Simulation summary

NiSi3 (P21/m) by DFT (r2SCAN) → absorption cross section per particle volume (C_abs/V) for a small sphere immersed in water, 400 to 700 nm 9.3 μm²/μm³, absorption cross section per particle volume (C_abs/V) for a small sphere immersed in water, 700 to 1350 nm 4.3 μm²/μm³
monoclinic Ag-Ga compound Ag₃Ga₇ (C2/m) by DFT (r2SCAN) → absorption cross section per particle volume (C_abs/V) for a small sphere immersed in water, 400 to 700 nm 5.9 μm²/μm³, absorption cross section per particle volume (C_abs/V) for a small sphere immersed in water, 700 to 1350 nm 1.6 μm²/μm³